Compound & Symmetry & System & Method & Result \\
\hline
ZnSiPSb & Cc & - & HSE & calculated band gap 1.48 eV \\
Au₃InBiSb & No. 67 & 2 + 2 superlattice & r²SCAN & near-Fermi-level density of states (DOS, window half-width ≈ 0.4 eV) 0.447 states/eV per atom \\